Within harmonic transition-state theory on rev-vdW-DF2, the reaction RhCl(CO)2* → RhCl(CO)* + CO* on Si-terminated MnP-type RhSi(011) (axes b < a < c) precovered with 12.6 H per nm² (simulation cell of 1.58 nm² in the surface plane) (remark: this method missed its lab check on clean surfaces' barriers; the barrier may be too high, as the path starts above the reactants' lowest state; the saddle has no imaginary mode on a rigid slab; the layer rearranges into a higher form than its reference, and a lower one may exist; may be too fast, as any rise to the separated fragments isn't counted) is found to have a log10 of the reactive uptake coefficient at 300 °C, excluding site blocking by the layer of 0.0.
Within r²SCAN, Ag replacing Cu at the (211) twin in θ CuAl2 (0.74 nm² per solute atom) (remark: not checked against measurements) is found to have a solute-induced change in the work of separation per solute atom in the Rice-Wang model, lowest-energy site on either fracture surface (negative = embrittling) of -0.71 eV, a W_sep(segregated) − W_sep(clean), solute at the lowest-energy site on either fracture surface of -0.15 J m-2 and a free-surface segregation energy ΔE_seg^FS in CuAl2, relative to the solute on a substitutional bulk site, for the most stable site on either fracture surface (negative = segregation favored) of -0.88 eV.
Within PBEsol on r2SCAN geometries, calcium diffusing by the vacancy mechanism in iridium monosilicide (Pnma) (at a Si lattice site with a paired Si vacancy, cell axes ordered b < a < c, rich limits bounded by the pure elements or by spontaneously forming vacancies, no competing compounds included) (remark: the same calculation in r2SCAN missed its lab check; the whole cell distorts, so it may depend on the cell's size; may not be converged with the cell's size; an upper bound; diffusion in real samples may be far faster) is found to have an activation energy for diffusion including vacancy formation in the iridium-rich limit of 2.72 eV and an activation energy for diffusion including vacancy formation in the silicon-rich limit of 4.18 eV.
Within ωB97M-V/SMD//B3LYP-D4, HF-assisted H2O2 oxidation of the Si–H bond in Si(SiH3)2(OH)-H in water (Si cluster model) (extra explicit H2O: 3, etchant: 1 M and preassociated, oxidation: multistep) (remark: this method missed its lab check; the change with temperature is unreliable) is found to have a largest free energy barrier at 80 °C measured from the reactants or any preceding minimum of 125.6 kJ/mol and a log10(k_Eyring/s⁻¹) per bond at 80 °C with 1 mol/L pre-associated etchant of -5.7.
Within harmonic transition-state theory on optB88-vdW//rev-vdW-DF2, the reaction SiH3OCH(CH3)2* → SiH2OCH(CH3)2* + H* on Si/Ti-terminated C54-TiSi2(131) (axes a < b < c) (remark: the same calculation in rev-vdW-DF2 missed its lab check on barriers) is found to have a log₁₀(k_−1/s⁻¹), reverse step, per site with θ = 1 for each reacting adsorbate, T = 300 °C of 8.5 and a log10 of the reactive sticking probability at 300 °C of 0.0.
Within RPBE//rev-vdW-DF2, the reaction MeCpH* → (MeCp)* + H* on Si-terminated HfSi(210) (axes b < c < a) (MeCpH: 1-methylcyclopentadiene) (remark: not checked against measurements) is found to have a reaction energy relative to isolated adsorbed species, without coadsorbate interactions of -0.66 eV.
the reaction Ni(iPr-amd)2(g) + AlI3(g) + 1/2 H2(g) → NiAl(s) + 2 CH3CH(CH3)NC(CH3)NC(CH3)CH3(g) + 3 HI(g) (iPr-amd: N,N'-diisopropylacetamidinate) was studied in ωB97M-V with measured sublimation enthalpies and rev-vdW-DF2's formation energy of the solid (remark: this method missed its lab check), where its reaction enthalpy at 298 K equals 2.06 eV.
Within RPBE, Ge at the Mo/SiO2 coincidence phase boundary, (110) plane of Mo against the O-terminated (0001) plane of α-quartz SiO2 (one solute atom per 1.19 nm², with SiO2 strained -0.9% and -4.3% to fit a 17:6 surface-cell match at 4.7° rotation) (remark: the same calculation in r2SCAN missed its lab check; an idealized interface, with no sites tried inside the SiO2; the partner has distorted; the conductor would break within itself first; the fracture surfaces are metastable; the bare oxygen-rich face may have a lower form) is found to have a solute-induced change in the work of separation per solute atom in the Rice-Wang model, solute on the Mo side after fracture (negative = embrittling) of -2.27 eV.
Within r2SCAN+rVV10, the reaction Si-O + NH3 → Si-NH2 + H-O of one molecule with one Si-O bond in ZrSiO4 with an amorphous structure (local geometry of one site picked for a low-energy final state: 1.68 Å bond from the attacked Si (4 O ligands) to the leaving O (bound to 1 Si and 2 Zr, angles to the bond 101° and 129°)) (remark: barely checked against measurements; a learned potential made the glass; other bonds change too; probably about 0.2 eV too low, to judge by coupled cluster on molecules; the search is unsure in glasses with a metal; includes the molecule's move from another atom, where it may react more easily) is found to have a ΔE‡ relative to the molecule's lowest minimum beside the bond of 2.62 eV.
Within PBE0-D3(BJ) on r2SCAN+rVV10 geometries, the reaction As-As + H2 → As-H + H-As of one molecule with one As-As bond in amorphous As2Se3 (lowest found in a search over such bonds) (remark: the same calculation in r2SCAN+rVV10 missed its lab check on reaction energies; a learned potential made the glass) is found to have a ΔE_r with respect to the isolated gas molecule and the empty glass host (exothermic if < 0) of 0.12 eV.
Within PBEsol ΔSCF on r2SCAN+rVV10 geometries, an F atom (bonded to Si of the surface) of reacted XeF2 (split into Xe (with no bond to the surface), F (on Ge) and F (on Si)) on Si0.5Ge0.5(100), with OH on each dimer's Si and H on its Ge, on alternate sides of the row (coverage 0.82 per nm²) (remark: not checked against measurements; one random arrangement of the alloy; other products may be lower) is found to have a F 1s binding energy shift relative to F bonded to Xe in gas-phase XeF2 of -1.29 eV.
H2/Si-terminated TaSi2(10-12) with an H precoverage of 15.7 nm⁻² (simulation cell of 1.53 nm² in the surface plane) was studied in RPBE//rev-vdW-DF2 (remark: the same calculation in rev-vdW-DF2 missed its lab check on clean surfaces; the surface itself rearranges; the layer rearranges into a lower form than its reference; the search may have missed a lower arrangement of the layer), where its chemisorption or physisorption energy (negative if bound) equals 0.02 eV and its change in E_ads with respect to the pristine surface (positive = less strongly bound) equals 0.01 eV.
Within r²SCAN, nonpolar layered hexagonal Al0.67Sc0.33N with its layers held flat and titanium substituting for 8.33% of the cations and carbon for 8.33% of the anions (relaxed lattice parameters and positions (zero stress), one Al28Sc16Ti4C4N44 SQS, no configurational averaging) (remark: not checked against measurements) is found to have a relative energy with respect to the wurtzite phase of 69.9 meV per formula unit.
The reaction Si3H8(g) → SiH(SiH3)2* + H* (dissociative adsorption; SiH(SiH3)2 goes to the Si adatom and H to the Si rest atom) at an adatom and the nearest rest atom (bare Si and bare Si) on clean Si(111)-2×2 with adatoms (1.54 nm² cell) was studied in r2SCAN+rVV10 (remark: not checked against measurements), where its reactant adsorption energy (negative if bound) equals -0.42 eV and its reaction energy relative to the separated reactants equals -2.19 eV.
the surface step H2* → 2 H* over Si-terminated NiSi2(111) carrying 15.6 Si per nm² (simulation cell of 1.15 nm² in the surface plane) was studied in r2SCAN+rVV10//rev-vdW-DF2 (remark: not checked against measurements), where its reaction energy relative to isolated adsorbed species, without coadsorbate interactions equals -0.34 eV.
Within r2SCAN + T-matrix and Boltzmann transport, tungsten incorporated on the indium sublattice in wurtzite indium mononitride (P63mc) (q = +3, without phonon-carrier scattering, orientational average) (remark: this method missed its lab check on dopants that give free carriers; the defect's scattering is probably a little low) is found to have a κ_ph (T = 300 K, n_def = 1 × 10¹⁷ cm⁻³) of 117 W/m-K, a phonon thermal conductivity at 300 K and a defect density of 1 × 10¹⁸ cm⁻³ of 114 W/m-K, a phonon thermal conductivity at 300 K and a defect density of 1 × 10¹⁹ cm⁻³ of 94.2 W/m-K, a κ_ph (T = 300 K, N_def = 1 × 10²⁰ cm⁻³) of 51.0 W/m-K and a lattice thermal conductivity at 300 K for a defect concentration of 1 × 10²¹ cm⁻³ of 18.7 W/m-K.
The reaction Ti(NMe2)4 → Ti(NMe2)3* + NMe2* (dissociative adsorption) on Au(111) surface, no adsorbates or surface termination groups (1.16 nm² slab cell) was studied in r2SCAN+rVV10, where its TS bond length of the Ti–N bond that is cleaved equals 3.07 angstrom and its lower bound on ν_imag at the transition state equals 35 cm-1.
Within transition-state theory on HSE06-D3(BJ)//r2SCAN+rVV10, the reaction MeOH → OMe* + H* (dissociative adsorption) on clean GaAs(110) (1.35 nm² slab cell) (remark: r2SCAN+rVV10 missed its lab check on barriers) is found to have a log10 of the gas-surface reaction rate in s⁻¹ per free site at a reactant gas pressure of 1 Torr and 200 °C of -4.1, a log10 of the gas-surface reaction rate in s⁻¹ per free site at a reactant gas pressure of 1 Torr and 300 °C of -3.1, a log10 of the gas-surface reaction rate in s⁻¹ per free site at a reactant gas pressure of 1 Torr and 400 °C of -2.4, a log10 k_ads→TS (k in s⁻¹) at 100 °C of -6.9, a log10 k_ads→TS (k in s⁻¹) at 200 °C of -2.8 and a log10 k_ads→TS (k in s⁻¹) at 300 °C of -0.1.
The band of the O-H stretch of weakly hydrogen-bonded OH bonded to In and Si (one mode per cell) at the reacting site after the step O-SiMe3* + InMe3 → O-InMe2* + SiMe4 (earlier: SiMe3(NMe2) binds at O-H and loses NMe2 as HNMe2) on hydroxylated α-cristobalite SiO2(101) (single silanols, 4.9 OH/nm²) (lateral cell size 1.6 nm²) was studied in rev-vdW-DF2 (remark: not checked against measurements; the product may have lower forms), where its IR intensity per cell from the dynamic dipole normal to the surface equals 1.0 km/mol.
Within transition-state theory on r2SCAN+rVV10, the reaction Si-CH3 + CH3OH → Si-OCH3 + CH4 of one molecule with one Si-CH3 bond in porous OSG (SiCOH) with CH3/Si = 2/3 (Si27C18O45H54 cell) (attack at the Si of one SiO3C1 unit, 1.84 Å bond picked for low saddle-point energy, leaving C attached to 3 H and 1 Si at 111°, 111° and 112° to this bond) (remark: not checked against measurements; the glass is a bond-switching model; no tunnelling or back reaction) is found to have a log10(A/s⁻¹) at 900 °C (ZPE term included in A) of 11.8.
Within ωB97X-V, the prereaction adduct in the vapor-phase silylation ReCl5 + SiH2Cl2 → Re(SiHCl2)Cl4 + HCl (multiplicity = 3) is found to have a Re-Cl internuclear distance for the bond broken in going from reactants to products of 2.31 angstrom, a Re-Cl Mayer bond order (bond broken by the reaction) of 0.98, a H-Si internuclear distance for the bond broken in going from reactants to products of 1.47 angstrom, a H-Si Mayer bond order (bond broken by the reaction) of 0.94, a Re–Si distance (bond formed in the reaction) of 4.91 angstrom and a Mayer bond order (MBO) of the Re–Si bond created during the reaction of 0.00.
A Si atom (bonded to 3 O at 1.62 to 1.66 Å and 1 Si at 2.35 Å; 1.6 Å from the defect's centre; 3.1 Å into the amorphous SiO2 from the interface) at an O vacancy (charge 0; 1.8 Å into the amorphous SiO2 from the interface) in a stack of a-SiO2-coated MoS2 monolayer was studied in r2SCAN ΔSCF on HSE06+D3(BJ) geometries (remark: atoms' shifts narrowly missed their lab check; one small model of the interface; the frozen core made Si's shifts 12% too large in test molecules), where its ΔE_B(Si 2p) referenced to the average line position inside the a-SiO2 layer without the defect equals -0.89 eV.
An In atom (with a share of the trapped electrons; neighbours O at 2.07, 2.20, 2.30 and 2.44 Å; nearest metal In at 2.90 Å; 1.64 Å from the defect) at an O vacancy with one H 2.5 Å away (charge -1; as H on metal; the missing O was bonded to 3 In and 1 Zn; the metals nearest to the vacant site are In at 1.6 Å, In at 1.8 Å, Zn at 2.7 Å, In at 2.7 Å and In at 3.3 Å) in amorphous multicomponent oxide with In, Ga and Zn cations in a mole ratio of 5:1:3 was studied in LAK on r2SCAN geometries (remark: such values missed their lab check, which had only other elements; a learned potential made the glass; metals trap two of the electrons, and in HSE06 such forms are almost never as stable as charge +1), where its ¹¹⁵In NMR quadrupolar coupling parameter C_Q equals 272 MHz and its EFG asymmetry parameter η equals 0.65.
Within r²SCAN, an O atom (bonded to 3 Ga; 2.63 Å from the defect) at an O vacancy holding one H (charge -1; as H on metal; the missing O was bonded to 2 Ga and 1 Zn; nearest metals Zn at 1.6 Å, Ga at 1.7 Å, Ga at 1.9 Å, Ga at 3.2 Å and Ga at 3.2 Å) in amorphous multicomponent oxide with In, Ga and Zn cations in a mole ratio of 1:4:1 (remark: not checked against measurements; a learned potential made the glass; metals trap two of the electrons, and in HSE06 such forms are almost never as stable as charge +1; without the cell's charged background, about 0.2 eV higher per unit of positive charge; with the core hole its sign may differ) is found to have an O 1s binding energy shift without final-state effects, relative to the O average in the defect-free film of -0.06 eV and an initial-state chemical shift of the O 1s XPS binding energy from the same atom's defect-free value of -0.18 eV.
Within r2SCAN+rVV10, the etch reaction ScF3(s) + iPrOH(g) → ScF2(OiPr)(g) + HF(g) of bulk ScF3 (Pm-3m) is found to have a ΔE_rxn per atom removed (overall reaction) of 4.26 eV.
The complex formed by carbon incorporated on the phosphorus sublattice and a phosphorus vacancy defect in zinc-blende indium monophosphide (F-43m) (charge +2, Cs symmetry, local vibrational mode: the 3rd highest of 3, mainly a stretch of In-C) was studied in HSE06 at r2SCAN's lattice, where its ω_harm (64-site cell, 1 k-point) equals 473 cm-1.
Within LAK on r2SCAN geometries, a Zn atom (bonded to 4 O; 3.17 Å from the defect) at interstitial H (charge +1; as a hydroxyl; nearest metals Zn at 2.4 Å, Zn at 2.5 Å, In at 2.6 Å, In at 2.9 Å and Zn at 2.9 Å) in amorphous In-Zn-O with In:Zn = 1:3 (remark: such values missed their lab check; a learned potential made the glass; includes a lasting rearrangement of the glass) is found to have a ⁶⁷Zn quadrupole coupling constant (C_Q) of -9.6 MHz.
A Hf atom (bonded to 5 O at 1.97 to 2.24 Å and 1 N at 2.16 Å; bonded to the added N; 1.5 Å into the orthorhombic Hf0.5Zr0.5O2 from the interface) at an O vacancy with added N (charge +3; spin moment 2 μB; 0.1 Å into the orthorhombic Hf0.5Zr0.5O2 from the interface) in a stack of o-Hf0.5Zr0.5O2(100) on a-SiO2 was studied in HSE06 ΔSCF (remark: atoms' shifts narrowly missed their lab check; one small model of the interface; the alloy is an ordered stand-in; the mean of any spin-split line; includes a wider rearrangement of the stack; atoms move off their sites; the frozen core made Hf's shifts 21% too large in test molecules), where its Hf 4f BE shift with respect to the mean line of pristine o-Hf0.5Zr0.5O2 equals 0.74 eV.
The complex formed by boron incorporated on the gallium sublattice and cadmium incorporated on the gallium sublattice in wurtzite gallium mononitride (P63mc) (charge 0, spin 1/2, about C1 symmetry, nucleus: B with 4 N at 1.61 to 1.67 Å, part of the defect, 1.61 Å from the atom with the most spin) was studied in r2SCAN on HSE06 geometries (remark: the sign means little, as η is near 1), where its ¹¹B quadrupolar coupling constant C_Q equals -0.21 MHz.
Within r²SCAN, a Si dangling bond (backed by three Si) with added H near the interface of HfSiO4 on Si(001) (0.6 Å into the Si from interface 2, the lower (001) face of Si against HfSiO4) (remark: one site in one model; this method missed its lab check) is found to have a Si–H bond length in charge state 0 of 1.489 angstrom, a Si-H stretch harmonic vibrational frequency in the 0 charge state of 2184 cm-1, a Si-H stretching-mode wavenumber including anharmonicity, charge state 0 of 2116 cm-1, a harmonic ν̃(Si–D) for defect charge 0 of 1571 cm-1 and a Si-D stretch frequency including anharmonicity, defect charge 0 of 1536 cm-1.
Si• with Ge, O and Si back bonds near the interface of HfO2/SiO2 on Si0.5Ge0.5(001) coherently strained to Si (0.4 Å into the Si0.5Ge0.5 from interface 4, the lower (001) face of Si0.5Ge0.5 against SiO2, total charge 0, reaction: among the atoms of Si• + HF, a step that breaks Hf-F and forms Si-F) was studied in HISS (remark: one path at one site in one model; a more direct path may be much lower; the products have a lower arrangement; not checked against measurements), where its E_a,rev equals 1.00 eV.
Within ωB97X-D3(BJ), the abstraction TS for SiCl(CH3)3(g) + CH3(g) → SiCl(CH2)(CH3)2(g) + CH4(g) (S = 1/2 pathway) is found to have a r(C–H) for the bond being broken of 1.32 angstrom, a bond order (Mayer) of the C–H bond undergoing cleavage of 0.51, a bond-forming C···H distance of 1.37 angstrom and a Mayer bond index for the forming C-H bond of 0.52.